First-principles data

Formula & Symmetry & Case & Theory & Remark & Result \\
\hline
cubic diamond (Fd-3m) with 3.12% substitution of C by Ge (dopant density 5.5×10²¹ cm⁻³) & - & periodic neutral impurities, r2SCAN lattice of the undoped host, spin-orbit coupling neglected & LAK on r²SCAN geometries & not checked against measurements & energy shift upon doping of the lowest component of the split valence band maximum -2.004 eV; weight of the lowest split VBM level in the spectral function 10 %; doping-induced shift of the second-lowest sublevel of the split valence band edge 0.384 eV; spectral weight of the second-lowest sublevel of the split valence band edge 84 % \\
amorphous InGaZnO$_4$ surface carrying 6.9 × 10¹⁴ OH/cm² & - & band of the antisymmetric C-H stretch of CH3 bonded to Al (4 modes per cell) at the reacting site after the step O-H* + AlMe3 → O-AlMe2* + CH4, cell area 1.2 nm² & r²SCAN+rVV10 & such values missed their lab check in r2SCAN+rVV10; one small patch, and a learned potential made the glass; the product may have lower forms & lowest harmonic frequency in the band 3055 1/cm; position of the band's highest-lying mode in the harmonic approximation 3067 1/cm \\
Ca-Nb co-doped m-HfO$_2$ (P21/c), 6.25 cat% Ca and 12.5 cat% Nb & - & stress-free, Hf$_{26}$Nb$_4$Ca$_2$O$_{64}$ SQS supercell, one configuration & LDA & not checked against measurements & energy relative to the polar orthorhombic Pca2_1 phase -64.0 meV per formula unit \\
ferroelectric LiTaO$_3$ & - & gold at the lithium position & r²SCAN with HSE06 band edges & spin-orbit coupling matters here, and is left out; less sure for a partly filled d or f shell; an unsure finite-size correction; a charge may not be stable; the host's gap is unsure & (+4/+3) thermodynamic transition level above the valence band edge 1.83 eV; (+4/+3) thermodynamic transition level below the conduction band edge 3.61 eV \\
Ga-Zn-O in the amorphous phase (Ga:Zn at. ratio 1:2) & - & Zn atom (neighbours O at 1.90, 1.95 and 2.01 Å; H at 1.66 Å; nearest metal Zn at 2.81 Å; 1.66 Å from the defect) at an O vacancy holding one H (charge -1; as H on metal; the missing O was bonded to 4 Zn; nearest metals Zn at 1.7 Å, Zn at 2.0 Å, Zn at 2.3 Å, Zn at 2.7 Å and Zn at 3.3 Å) & r²SCAN ΔSCF & not checked against measurements; a learned potential made the glass; it may ionize in a larger cell; metals trap two of the electrons, and in HSE06 such forms are almost never as stable as charge +1; includes a lasting rearrangement of the glass; without the cell's charged background, about 0.2 eV higher per unit of positive charge & Zn 2p chemical shift in binding energy, referenced to the average of all Zn sites in the defect-free film 0.28 eV \\
H-transfer step from adsorbed CHCCCHCHO to the Ir(100) surface, CHCCCHCHO* → CHCCCHCO* + H* & - & - & r²SCAN+rVV10//rev-vdW-DF2 & the same calculation in rev-vdW-DF2 missed its lab check & activation energy from the adsorbed reactant 0.70 eV \\
glassy WO$_3$ & - & over 3 realizations of a 108-atom cell & r²SCAN+rVV10 & a learned potential made the glass; its cells are open ones, with large voids & density 4.88 g/cm³ \\
amorphous InGaZnO_x (In/Ga/Zn molar ratio 2/1/1) & - & O atom (bonded to 3 In; 2.80 Å from the defect) at an O vacancy holding two H (charge +2; as one H on metal and a hydroxyl; the missing O was bonded to 1 In, 2 Ga and 1 Zn; nearest metals Ga at 1.7 Å, Zn at 2.0 Å, In at 2.2 Å, Ga at 2.9 Å and In at 3.8 Å) & HSE06 on r²SCAN geometries & such values missed their lab check; a learned potential made the glass & ¹⁷O C_Q -3.54 MHz \\
C replacing O, plus added H, near the interface of an amorphous SiO$_2$ layer on amorphous InGaZnO$_4$ & - & a-InGaZnO$_4$ side of interface 1, d = 1.7 Å & HISS & one site in one model; a metastable level in HSE06; the passivant doesn't stay bonded at the defect; its depth differs with its charge; the same calculation in HSE06 missed its lab check & thermodynamic transition level ε(0/-1) relative to the valence band maximum of amorphous InGaZnO$_4$ 2.62 eV \\
clean RuAl(110) & - & ordered monolayer of the amine C12H27N (R-NH2 → RNH2*, R = dodecyl), surface density 5.32 molecules per nm², 2 in each cell & rev-vdW-DF2 & this kind of calculation missed its lab check; r2SCAN+rVV10's magnetism here may be an artefact; such changes were mostly too negative; its size may be too small, as electrons may leak into the layer & work function difference (coated minus uncoated) -3.18 eV \\
low quartz (SiO$_2$) & - & hafnium-sulfur pair (Hf$_{Si}$–S$_{O}$), charge +3, spin 1/2, about C1 symmetry, nucleus: S with 1 O at 1.58 Å and 1 Si at 2.34 Å, part of the defect and with the most spin & HSE06 & the isotropic part lacks core polarization & sulfur-33 hyperfine interaction principal value closest to zero -42.3 MHz; principal component of A(³³S) with the second-largest magnitude -48.7 MHz; ³³S HFC tensor principal component (largest in magnitude) 196 MHz \\
HfO$_2$(001) (monoclinic, hydroxylated, bridging OH at 7.6 nm⁻²) & - & F atom (bonded to Hf of the surface; accepting an H bond from O) of reacted XeF2 (split into Xe (with no bond to the surface) and 2 × F (on Hf)), coverage = 0.95/nm2 & PBEsol ΔSCF on r²SCAN+rVV10 geometries & not checked against measurements; other products may be lower & F 1s binding energy shift relative to F bonded to Xe in gas-phase XeF$_2$ -2.98 eV \\
one V atom on free-standing monolayer 1H-MoSe2 with a vacancy of one Mo and three of its Se neighbours (cut from the upper face) & - & at the transition state for passing through & r²SCAN+rVV10 & - & deformation energy of the sheet 0.93 eV \\
Pt2Si & I4/mmm & free-standing 0.61 nm thick (112) film, 3 atomic layers & RPBE on rescaled r²SCAN geometries & this method missed its lab check on elements' work functions & electron work function 4.97 eV \\
H-transfer step from adsorbed CHNH to the Pt(111) surface, CHNH* → CNH* + H* & - & - & r²SCAN+rVV10//rev-vdW-DF2 & the same calculation in rev-vdW-DF2 missed its lab check & activation energy from the adsorbed reactant 0.88 eV \\
amorphous Si3N4 with 4.3 F and 4.3 NH per nm² & - & C atom (bonded to H and 2 C; one of 3 alike) of intact adsorbed pyridine, coverage 0.86 per nm² & r²SCAN+rVV10 & one small patch, and a learned potential made the glass; the surface is metastable, as it has a lower form & r(C-H) 1.08 Å; internuclear distance of the carbon-carbon bond 1.39 Å; height above the topmost non-hydrogen atom of the adsorbate-free surface 2.2 Å \\